Calculated properties

HSE06+D3(BJ) run on Hf6TeSe3 (Amm2), +1% biaxial strain in the (001) plane finished: calculated band gap = 0.0 eV